formula & system & functional & remark & result \\
\hline
H loss from SiHI2* to give SiI2* and H* on the Si-terminated (110) facet of Mo3Si already carrying 4.4 Cl adatoms per nm² & 1.35 nm² cell & harmonic transition-state theory on optB88-vdW//rev-vdW-DF2 & the same calculation in rev-vdW-DF2 missed its lab check on clean surfaces' barriers; the layer rearranges into a higher form than its reference, and a lower one may exist & log10 of the forward rate constant in s⁻¹ (200 °C) 8.2; log10 of the forward rate constant in s⁻¹ (300 °C) 9.1; log10 of the forward rate constant in s⁻¹ (400 °C) 9.7 \\
reaction HfH(cyclo[CCHCHCHCH])Cp(NH)Cl* → HfH(cyclo[CCHCHCHCH])(NH)Cl* + (Cp)* on Hf/N-terminated HfN(100) & - & harmonic transition-state theory on rev-vdW-DF2 & this method missed its lab check on barriers & log10 of the forward rate constant in s⁻¹ (200 °C) -3.0; log10 of the forward rate constant in s⁻¹ (300 °C) -0.2; log10 of the forward rate constant in s⁻¹ (400 °C) 1.7; log10 of the backward rate constant in s⁻¹ (300 °C, per site at unit coverages) -1.6 \\
reaction Ir(hfac)(CO)2* → Ir(CF3C(O)CC(CF3)O)(CO)2* + H* on Ir(211) precovered with 1.1 hfac per nm² & 1.82 nm² cell, hfac: hexafluoroacetylacetonate & harmonic transition-state theory on rev-vdW-DF2 & this method missed its lab check on clean surfaces' barriers; may be too fast, as any rise to the separated fragments isn't counted & log10 of the forward rate constant in s⁻¹ (200 °C) -1.2; log10 of the forward rate constant in s⁻¹ (300 °C) 1.2; log10 of the forward rate constant in s⁻¹ (400 °C) 3.0; log10 of the reaction probability per collision from the gas (300 °C, if the layer doesn't block it) 0.0 \\
the reaction HCO* → CH* + O* on Mo(110) precovered with 10.7 O per nm² & 1.12 nm² cell & harmonic transition-state theory on RPBE//rev-vdW-DF2 & the layer has a lower arrangement that the search missed & log10 of the forward rate constant in s⁻¹ (200 °C) 6.2; log10 of the forward rate constant in s⁻¹ (300 °C) 7.3; log10 of the forward rate constant in s⁻¹ (400 °C) 8.1; log10 of the backward rate constant in s⁻¹ (300 °C, per site at unit coverages) -3.8 \\
Ru(acac)2(CO)2* → Ru(CH3C(O)CHC(CH2)O)(acac)(CO)2* + H* step on ruthenium (0001) bearing 13.2 adsorbed Al atoms per nm² & 1.59 nm² cell, acac: acetylacetonate & harmonic transition-state theory on r2SCAN+rVV10//rev-vdW-DF2 & the same calculation in rev-vdW-DF2 missed its lab check on clean surfaces' barriers; the surface itself rearranges; the search may have missed a lower arrangement of the layer; may be too fast, as any rise to the separated fragments isn't counted & log10 of the forward rate constant in s⁻¹ (200 °C) -2.0; log10 of the forward rate constant in s⁻¹ (300 °C) 0.8; log10 of the forward rate constant in s⁻¹ (400 °C) 2.7; log10 of the reaction probability per collision from the gas (300 °C) 0.0 \\
SiF2CH3* dissociation to SiFCH3* and F* on NiSi(010) with mixed Ni/Si termination (indexed with b < a < c) & - & harmonic transition-state theory on RPBE//rev-vdW-DF2 & - & log10 of the forward rate constant in s⁻¹ (200 °C) 7.1; log10 of the forward rate constant in s⁻¹ (300 °C) 8.1; log10 of the forward rate constant in s⁻¹ (400 °C) 8.8; log10 of the backward rate constant in s⁻¹ (300 °C, per site at unit coverages) 5.6 \\
surface reaction MoNBr3(ads) → MoNBr2(ads) + Br(ads) on the Mo/N-terminated (001) plane of β-Mo2N & - & harmonic transition-state theory on RPBE//rev-vdW-DF2 & - & log10 of the forward rate constant in s⁻¹ (200 °C) 12.0; log10 of the forward rate constant in s⁻¹ (300 °C) 12.1; log10 of the forward rate constant in s⁻¹ (400 °C) 12.2; log10 of the backward rate constant in s⁻¹ (300 °C, per site at unit coverages) 11.1 \\
reaction Cu(iPr-amd)* → Cu(CH3CH(CH3)NC(CH3)NC(CH3)CH3)* + H* on Al/Cu-terminated θ-CuAl2(101) & iPr-amd: N,N'-diisopropylacetamidinate & harmonic transition-state theory on r2SCAN+rVV10//rev-vdW-DF2 & the same calculation in rev-vdW-DF2 missed its lab check on barriers & log10 of the forward rate constant in s⁻¹ (200 °C) 0.4; log10 of the forward rate constant in s⁻¹ (300 °C) 2.8; log10 of the forward rate constant in s⁻¹ (400 °C) 4.5; log10 of the backward rate constant in s⁻¹ (300 °C, per site at unit coverages) 6.7; log10 of the reaction probability per collision from the gas (300 °C) 0.0 \\
reaction cyclo[CH2CH2CH2CHCHCH]* → chd* + H* on Al/Ru-terminated RuAl(110) & chd: 1,3-cyclohexadiene & harmonic transition-state theory on RPBE//rev-vdW-DF2 & - & log10 of the forward rate constant in s⁻¹ (200 °C) 11.1; log10 of the forward rate constant in s⁻¹ (300 °C) 11.4; log10 of the forward rate constant in s⁻¹ (400 °C) 11.7; log10 of the backward rate constant in s⁻¹ (300 °C, per site at unit coverages) 8.0 \\
surface reaction SiClI(a) → SiCl(a) + I(a) on the Si termination of HfSi(210) (unit cell axes b < c < a) & - & harmonic transition-state theory on rev-vdW-DF2 & this method missed its lab check on barriers & log10 of the forward rate constant in s⁻¹ (200 °C) 11.3; log10 of the forward rate constant in s⁻¹ (300 °C) 11.5; log10 of the forward rate constant in s⁻¹ (400 °C) 11.6; log10 of the backward rate constant in s⁻¹ (300 °C, per site at unit coverages) 10.6 \\
CHCHCCHCHCHCC(ads) → CHCCHCHCHCC(ads) + CH(ads) on Rh(100) & - & harmonic transition-state theory on rev-vdW-DF2 & this method missed its lab check on barriers & log10 of the forward rate constant in s⁻¹ (200 °C) 2.0; log10 of the forward rate constant in s⁻¹ (300 °C) 4.1; log10 of the forward rate constant in s⁻¹ (400 °C) 5.5; log10 of the backward rate constant in s⁻¹ (300 °C, per site at unit coverages) -1.8 \\
dissociation of adsorbed CH2CH2N(CH2)CH2 into adsorbed CH2CH2NCH2 and CH2 on the Al-terminated Ni2Al3(10-11) surface & - & harmonic transition-state theory on rev-vdW-DF2 & this method missed its lab check on barriers & log10 of the forward rate constant in s⁻¹ (200 °C) -1.4; log10 of the forward rate constant in s⁻¹ (300 °C) 1.3; log10 of the forward rate constant in s⁻¹ (400 °C) 3.2; log10 of the backward rate constant in s⁻¹ (300 °C, per site at unit coverages) -4.9 \\
the reaction Ti(C6H6)2* → Ti(C6H6)* + C6H6* on Si/Ti-terminated C54-TiSi2(131) (axes a < b < c) & - & harmonic transition-state theory on RPBE//rev-vdW-DF2 & the saddle is mainly another motion than the bond's breaking & log10 of the forward rate constant in s⁻¹ (200 °C) 0.6; log10 of the forward rate constant in s⁻¹ (300 °C) 2.6; log10 of the forward rate constant in s⁻¹ (400 °C) 3.9; log10 of the backward rate constant in s⁻¹ (300 °C, per site at unit coverages) -7.7; log10 of the reaction probability per collision from the gas (300 °C) -12.9 \\
the reaction H2* + Cl* → HCl* + H* on Si-terminated CoSi2(111) precovered with 9.9 Cl per nm² & 1.12 nm² cell & harmonic transition-state theory on r2SCAN+rVV10//rev-vdW-DF2 & the same calculation in rev-vdW-DF2 missed its lab check on clean surfaces' barriers; the surface itself rearranges; the layer rearranges into a lower form than its reference; the layer has a lower arrangement that the search missed; the barrier may be too high, as the path starts above the reactants' lowest state; may include a further rebuilding of the surface & log10 of the forward rate constant in s⁻¹ (200 °C, per site at unit coverages) -9.9; log10 of the forward rate constant in s⁻¹ (300 °C, per site at unit coverages) -6.4; log10 of the forward rate constant in s⁻¹ (400 °C, per site at unit coverages) -4.0; log10 of the backward rate constant in s⁻¹ (300 °C, per site at unit coverages) -6.7 \\
reaction Ni(Me-amd)2* → Ni(CH3NC(CH3)NCH2)(Me-amd)* + H* on Al/Ni-terminated NiAl(110) precovered with 5.5 C2H5 per nm² & 1.64 nm² cell, Me-amd: N,N'-dimethylacetamidinate & harmonic transition-state theory on RPBE//rev-vdW-DF2 & the layer rearranges into a lower form than its reference; the barrier may be far too high, as the path may not begin at the reactant's lowest pose; counts from the reactant's rearranged layer; the top may be too high, as its layer is in a higher form than the reactant's; the search may have missed a lower arrangement of the layer; getting through the layer probably has a higher barrier; may be too fast, as any rise to the separated fragments isn't counted; the reactant is unbound in this method, so this means little & log10 of the forward rate constant in s⁻¹ (200 °C) -42.1; log10 of the forward rate constant in s⁻¹ (300 °C) -33.3; log10 of the forward rate constant in s⁻¹ (400 °C) -27.2 \\
the reaction Ni(CH2CHCH2)(Cp)* → Ni(CH2CHCH)(Cp)* + H* on Si-terminated NiSi2(111) precovered with 7.8 Cl per nm² & 1.15 nm² cell & harmonic transition-state theory on RPBE//rev-vdW-DF2 & the surface itself rearranges; the layer rearranges into a higher form than its reference, and a lower one may exist; may be too fast, as any rise to the separated fragments isn't counted & log10 of the forward rate constant in s⁻¹ (200 °C) -21.8; log10 of the forward rate constant in s⁻¹ (300 °C) -15.9; log10 of the forward rate constant in s⁻¹ (400 °C) -11.7; log10 of the reaction probability per collision from the gas (300 °C, if the layer doesn't block it) -33.2 \\
MoSi2(110) surface step MoO2Br2(a) → MoO2Br(a) + Br(a) (tetragonal phase, Mo/Si-terminated) & - & harmonic transition-state theory on r2SCAN+rVV10//rev-vdW-DF2 & the same calculation in rev-vdW-DF2 missed its lab check on barriers; it probably has a faster way to split & log10 of the forward rate constant in s⁻¹ (200 °C) 10.0; log10 of the forward rate constant in s⁻¹ (300 °C) 10.5; log10 of the forward rate constant in s⁻¹ (400 °C) 10.9; log10 of the backward rate constant in s⁻¹ (300 °C, per site at unit coverages) 10.8; log10 of the reaction probability per collision from the gas (300 °C) 0.0 \\
surface dissociation step CH3OH* + * → CH3O* + H* on Si/Ti-terminated Ti5Si3(0001) & - & harmonic transition-state theory on r2SCAN+rVV10//rev-vdW-DF2 & the same calculation in rev-vdW-DF2 missed its lab check on barriers; run without spin, with rev-vdW-DF2's change with spin added; the program warned about an electronic state; the saddle is mainly another motion than the bond's breaking & log10 of the forward rate constant in s⁻¹ (200 °C) 11.1; log10 of the forward rate constant in s⁻¹ (300 °C) 11.3; log10 of the forward rate constant in s⁻¹ (400 °C) 11.5; log10 of the backward rate constant in s⁻¹ (300 °C, per site at unit coverages) -15.2; log10 of the reaction probability per collision from the gas (300 °C) 0.0 \\
reaction Ti(CH3)Cl3* + H* → TiCl3* + CH4* on Al-terminated Al3Ti(110) & - & harmonic transition-state theory on optB88-vdW//rev-vdW-DF2 & the same calculation in rev-vdW-DF2 missed its lab check on barriers; the barrier may be far too high, as the path may not begin at the reactant's lowest pose & log10 of the forward rate constant in s⁻¹ (200 °C, per site at unit coverages) 3.4; log10 of the forward rate constant in s⁻¹ (300 °C, per site at unit coverages) 5.2; log10 of the forward rate constant in s⁻¹ (400 °C, per site at unit coverages) 6.5; log10 of the backward rate constant in s⁻¹ (300 °C, per site at unit coverages) 1.0 \\
ZrF2* → ZrF* + F* step on Al-terminated D0₂₃-ZrAl3(110) & - & harmonic transition-state theory on r2SCAN+rVV10//rev-vdW-DF2 & the same calculation in rev-vdW-DF2 missed its lab check on barriers; the saddle has no imaginary mode on a rigid slab & log10 of the forward rate constant in s⁻¹ (200 °C) 1.9; log10 of the forward rate constant in s⁻¹ (300 °C) 3.8; log10 of the forward rate constant in s⁻¹ (400 °C) 5.2; log10 of the backward rate constant in s⁻¹ (300 °C, per site at unit coverages) 5.4 \\
SiH2Cl2* scission to SiH2Cl* + Cl* over Ni-terminated δ-phase Ni2Si (100) (lattice axes b < a < c) carrying 5.7 preadsorbed CO per nm² & 1.05 nm² cell & harmonic transition-state theory on rev-vdW-DF2 & this method missed its lab check on clean surfaces' barriers; the layer rearranges into a higher form than its reference, and a lower one may exist; an adsorbed state may be short-lived; the barrier may be too high, as the path starts above the reactants' lowest state; the saddle has no imaginary mode on a rigid slab; the barrier may be too low, as DFT didn't follow the whole path & log10 of the forward rate constant in s⁻¹ (200 °C) 2.0; log10 of the forward rate constant in s⁻¹ (300 °C) 3.9; log10 of the forward rate constant in s⁻¹ (400 °C) 5.2 \\